Crystal & Space group & Case & Functional & Remark & Result \\
\hline
m-HfO₂(001)/a-SiO₂ heterostructure & - & Hf atom (bonded to 4 O at 1.95 to 2.24 Å and 1 Hf at 3.16 Å; 1.7 Å from the defect's centre; 1.0 Å into the monoclinic HfO2 from the interface) at an O vacancy (charge -1; spin moment 1 μB; 0.8 Å into the monoclinic HfO2 from the interface) in a stack & r2SCAN ΔSCF on HSE06 geometries & atoms' shifts narrowly missed their lab check; one small model of the interface; the mean of any spin-split line; includes a move of the unpaired electrons, which photoemission may not show; the frozen core made Hf's shifts 21% too large in test molecules & Hf 4f binding energy shift with respect to the average peak position within the monoclinic HfO₂ without the defect -1.57 eV \\
orthorhombic Hf0.5Zr0.5O2(100) on amorphous SiO2 & - & Hf atom (bonded to 1 H at 2.02 Å and 7 O at 2.07 to 2.29 Å; bonded to the added H; 3.7 Å into the orthorhombic Hf0.5Zr0.5O2 from the interface) at interstitial H (charge -1; 4.2 Å into the orthorhombic Hf0.5Zr0.5O2 from the interface) in a stack & HSE06 ΔSCF & atoms' shifts narrowly missed their lab check; one small model of the interface; the alloy is an ordered stand-in; the frozen core made Hf's shifts 21% too large in test molecules & defect-induced shift in the Hf 4f binding energy of the same atom -0.32 eV \\
HfO₂/SiO₂ bilayer on (110) silicon & - & Hf atom (bonded to 6 O at 1.97 to 2.34 Å and 1 H at 2.03 Å; bonded to the added H; 1.2 Å into the amorphous HfO2 from the SiO2/HfO2 interface nearest the channel's lower face) at interstitial H (charge -1; 0.6 Å into the amorphous SiO2 from the SiO2/HfO2 interface nearest the channel's lower face) in a stack & PBEsol ΔSCF on HSE06 geometries & atoms' shifts narrowly missed their lab check; one small model of the interface; a final state kept from drawing electrons into an empty level; the frozen core made Hf's shifts 21% too large in test molecules & E_B − ⟨E_B⟩ for Hf 4f (average taken inside the amorphous HfO₂ without the defect) -0.52 eV; initial-state (IS) core-level shift ΔE_IS of Hf 4f, with the mean binding energy inside the defect-free amorphous HfO₂ taken as zero -0.48 eV; final-state term in ΔE_B(Hf 4f), taking the interior mean of the defect-free amorphous HfO₂ as zero -0.04 eV \\
HfZrO4 & Pc & N on O's site next to Y on Zr's site, polar orthorhombic phase, Hf and Zr in alternate (001) planes, charge 0, on the O site with 2 Hf at 2.04 to 2.13 Å and 1 Zr at 2.17 Å, atom: Hf with 6 O at 2.05 to 2.21 Å and 1 N at 2.14 Å, 2.1 Å from the defect & r2SCAN ΔSCF & such values missed their lab check, which had only other elements; the frozen core may make Hf's shifts 10 to 20% too large & E_B(Hf 4f) − E_B(Hf 4f, perfect crystal) -0.34 eV; Hf 4f BE shift due to initial-state effects, relative to the perfect lattice -0.30 eV; ΔE_B(Hf 4f) due to final-state effects (vs. the pristine host) -0.04 eV \\